{"compound": "Pb4ZnS4Se", "space_group": "R3m", "method": "DFT-HSE06", "calculated lowest direct bandgap [eV]": 1.908}
{"compound": "tetragonal ScAuAg", "space_group": "P4/mmm, #123", "method": "LDA (VWN)", "N(E) within ~0.4 eV of EF [states/eV per atom]": 0.391}
{"compound": "Ca5Bi2O2", "space_group": "P4/mmm", "method": "MACE-MPA-0 (machine-learned potential)", "B0 [GPa]": 44}
{"compound": "tetragonal Hf2SnSb3", "space_group": "P-4m2, #115", "system": "(100) biaxial strain, ε = +1.5%", "method": "HISS", "N(E) within ~0.2 eV of EF [states/eV per atom]": 0.311, "ΔE vs. the undeformed cell [meV/atom]": 5.474, "mean in-plane stress σ∥ (positive = tensile) [GPa]": 2.372}
{"compound": "rhombohedral MgHg6Te7", "space_group": "R3m, #160", "system": "-0.8% uniaxial strain parallel to [0001]", "method": "DFT-PBEsol", "remark": "without LO-TO splitting", "highest phonon wavenumber at q = 0 (without LO–TO splitting) [cm-1]": 255}
{"compound": "tetragonal Rh3Cu", "space_group": "P4/mmm, #123", "method": "DFT (LDA)", "remark": "doubtful", "mean Fermi speed [10⁵ m/s]": 3.771}
{"compound": "monoclinic Cu2MgSiS4", "space_group": "Pc, #7", "method": "HSE12s", "remark": "doubtful", "direction-averaged hole mass mh (harmonic mean) [m0]": 0.915}
{"compound": "TiZrGe2Si2", "space_group": "F222", "method": "DFT-PBEsol", "N(E) within ~0.2 eV of EF [states/eV per atom]": 0.358, "GH [GPa]": 100.4, "isotropic Young's modulus in the Voigt–Reuss–Hill (VRH) scheme [GPa]": 241.1, "polarization-averaged intraband plasma energy [eV]": 5.120, "⟨ρλ⟩ (orientational average) [10⁻¹⁶ Ω m²]": 13.15, "Poisson's ratio (Voigt–Reuss–Hill average)": 0.201}
{"compound": "In3AlNSb3", "space_group": "Amm2", "method": "DFT (LDA)", "N(E) within ~0.2 eV of EF [states/eV per atom]": 0.266}
{"compound": "rhombohedral Cd2Zn2SeTe3", "space_group": "R3m, #160", "method": "DFT (LDA)", "calculated lowest direct bandgap [eV]": 0.521}
{"compound": "trigonal ZnCd3STe3", "space_group": "P3m1, #156", "method": "DFT-HSE06", "formation energy per atom [eV per atom]": -0.57}
{"compound": "orthorhombic In4AlSb3As2", "space_group": "Imm2, #44", "method": "DFT-r2SCAN", "remark": "without LO-TO splitting", "highest phonon wavenumber at q = 0 (without LO–TO splitting) [cm-1]": 308}
{"compound": "trigonal Y2Tl2SSe3", "space_group": "P3m1, #156", "method": "DFT-PBEsol", "static dielectric constant κ": 22.0}
{"compound": "hexagonal KF2H", "space_group": "P6_3/mmc, #194", "lab value": "KF2H (I4/mcm): refractive index 1.342 (single crystal, at 589 nm, along c)", "method": "QSGW+BSE", "binding energy Eb of the lowest-energy direct exciton [eV]": 2.586, "energy of the lowest optically active exciton [eV]": 10.59, "RI at 589 nm (incl. excitons)": 1.274}
{"compound": "monoclinic BaAsH", "space_group": "P2_1/m, #11", "method": "DFT-PBEsol", "mean atomic volume [A^3/atom]": 25.1}
{"compound": "rhombohedral SrAlB2O6", "space_group": "R-3, #148", "system": "fixed SrInB2O6 cell", "method": "DFT-r2SCAN", "remark": "without LO-TO splitting", "highest phonon wavenumber at q = 0 (without LO–TO splitting) [cm-1]": 1218}